Simulation summary

formula & symmetry & method & result \\
\hline
HfCo$_{6}$Ge$_{6}$ & P6/mmm & r2SCAN & unsigned quadrupole coupling constant (QCC) of Co 14.0 MHz; highest NQR transition frequency for Co 2.82 MHz \\
Ca$_{4}$MgB$_{3}$N$_{6}$ & Im-3m & r2SCAN & average partial charge on calcium by Bader partitioning 1.47 e; average partial charge on magnesium by Bader partitioning 1.74 e; average partial charge on boron by Bader partitioning 2.09 e; average partial charge on nitrogen by Bader partitioning -2.31 e \\
TaV$_{2}$Ga & P4/mmm & r2SCAN & ħω_p 2.87 eV; √⟨v_F²⟩ 3.13 ×10⁵ m/s; product of resistivity and mean free path 19.7 ×10⁻¹⁶ Ω m²; minimum unscreened plasma frequency 1.81 eV; maximum plasma frequency 3.27 eV; ρλ along the most favorable axis 15.2 ×10⁻¹⁶ Ω m² \\
CsPuCl$_{4}$ & P2$_{1}$/c & r²SCAN+U & theoretical minimum direct band gap 1.81 eV; theoretical electronic band gap E$_{g}$ with SOC included 1.62 eV \\
Ir$_{2}$VAl & P4/mmm & r2SCAN & total magnetic moment per atom 0.0 μB/atom \\
CaAgAuZn2 & Imm2 & r2SCAN & reflectance at 450 nm 73 %; reflectance at 550 nm 75 %; reflectance at 633 nm 81 %; reflectance at 650 nm 81 % \\
hexagonal NdRh3Si2 & P6/mmm & r2SCAN & Nd 5d partial density of states at the Fermi level per eV per Nd atom 0.24; Rh 4d partial density of states at the Fermi level per eV per Rh atom 0.20; Si 3p partial density of states at the Fermi level per eV per Si atom 0.20 \\
Ag$_{2}$AlAsS$_{4}$ & P1 & r2SCAN & G-modulus 10.8 GPa; elastic modulus (E) 28.7 GPa; Poisson's ratio σ 0.32; density 4.09 g cm⁻³; inverse volume compressibility 23.2 GPa; Ranganathan–Ostoja-Starzewski anisotropy index 2.2 \\
NiIr$_{3}$Sb$_{8}$ & P2/m & r2SCAN & atomic volume 22 Å³ per atom \\
LiEuSiO$_{4}$ & P2$_{1}$/c & r2SCAN & effective mass of holes at 8° to the c-axis 14 mₑ; hole effective mass along b 34 mₑ; effective hole mass along a direction tilted 8° from the normal to the b–c plane 42 mₑ \\
Ag2IrF6 & C2/m & r2SCAN & pressure derivative of the band gap -39.4 meV/GPa; theoretical hydrostatic deformation potential of the gap (dE_g/dlnV) 2.27 eV; theoretical logarithmic volume derivative of the minimum direct bandgap 1.96 eV; d ln M/d ln V 0.08; inverse volume compressibility 57.7 GPa \\
Sc$_{2}$Ir$_{4}$GaSi$_{3}$ & P-4m2 & r2SCAN & mean Bader basin volume V$_{Bader}$ of Sc 11.3 Å^3; mean Bader basin volume V$_{Bader}$ of Ir 24.0 Å^3; mean Bader basin volume V$_{Bader}$ of Ga 12.1 Å^3; mean Bader basin volume V$_{Bader}$ of Si 9.9 Å^3 \\
Sc2Fe5CoB2 & P4/mbm & r2SCAN & electric field gradient (EFG) V$_{zz}$ at scandium nuclei -1.53 ×10²¹ V/m²; Sc quadrupolar asymmetry parameter η$_{Q}$ 0.01; unsigned quadrupole coupling constant (QCC) of Sc 8.15 MHz; highest NQR transition frequency for Sc 1.75 MHz; electric field gradient (EFG) V$_{zz}$ at cobalt nuclei -0.63 ×10²¹ V/m²; Co quadrupolar asymmetry parameter η$_{Q}$ 0.00 \\
BiInV2O8 & P-3m1 & r2SCAN & ratio of bulk modulus to shear modulus 3.74; longitudinal sound velocity 5.28 km/s; transverse wave speed c$_{T}$ 2.35 km/s; v$_{m}$ 2.65 km/s; Debye temperature (Θ$_{D}$) 319 K; minimum lattice thermal conductivity κ$_{min}$ 0.91 W m-1 K-1 \\
CsYbSe$_{2}$ & P6$_{3}$/mmc & r²SCAN+rVV10 & ħω_p 1.17 eV; √⟨v_F²⟩ 1.33 ×10⁵ m/s; product of resistivity and mean free path 71.4 ×10⁻¹⁶ Ω m²; minimum unscreened plasma frequency 0.14 eV; maximum plasma frequency 1.43 eV; ρλ along the most favorable axis 48.1 ×10⁻¹⁶ Ω m² \\
Pd$_{2}$AuZn$_{6}$ & P-62m & r2SCAN & reflectance at 450 nm 51 %; reflectance at 550 nm 65 %; reflectance at 633 nm 79 %; reflectance at 650 nm 82 % \\